Simulation summary

Cr3O8 (No. 58)
functional: r²SCAN+U shifted to the HSE06 gap
index of refraction for a-polarized light (589 nm): 3.02
refractive index for 589 nm light polarised parallel to the b-axis: 2.74
index of refraction along c at a wavelength of 589 nm: 4.30

CaGeN2 (No. 33)
functional: r²SCAN shifted to the HSE06 gap
index of refraction for a-polarized light (589 nm): 2.24
refractive index for 589 nm light polarised parallel to the b-axis: 2.28
index of refraction along c at a wavelength of 589 nm: 2.22

C26H20N2 (No. 5)
functional: r²SCAN+rVV10 shifted to the HSE06 gap
RI at 589 nm (vibration direction 38° from a): 1.70
refractive index for 589 nm light polarised parallel to the b-axis: 2.14
index of refraction at 589 nm for light polarized 50° from the c-axis: 2.42

AcCa2KTe4 (No. 10)
functional: r²SCAN+rVV10 shifted to the HSE06 gap
index of refraction at 589 nm for light polarized 33° from the c-axis: 2.63
refractive index for 589 nm light polarised parallel to the b-axis: 2.65
RI at 589 nm (vibration direction 14° from a): 2.73

Cu2SmO4 (No. 15)
functional: r²SCAN shifted to the HSE06 gap
index of refraction at 589 nm for light polarized 62° from the c-axis: 3.07
RI at 589 nm (vibration direction 18° from a): 3.53
refractive index for 589 nm light polarised parallel to the b-axis: 4.15

OsNiNa2O6 (No. 14)
functional: r²SCAN+U shifted to the HSE06 gap
RI at 589 nm (vibration direction 54° from a): 3.55
index of refraction at 589 nm for light polarized 19° from the c-axis: 3.60
refractive index for 589 nm light polarised parallel to the b-axis: 3.62

SbAs3Se6 (No. 11)
functional: r²SCAN+rVV10 shifted to the HSE06 gap
index of refraction along c at a wavelength of 589 nm: 3.90
refractive index at 589 nm normal to the bc plane: 5.17
refractive index for 589 nm light polarised parallel to the b-axis: 5.28

Bi2K2CsBr9 (No. 150)
functional: r²SCAN shifted to the HSE06 gap+SOC
ordinary refractive index at 589 nm: 2.37
index of refraction along c at a wavelength of 589 nm: 2.42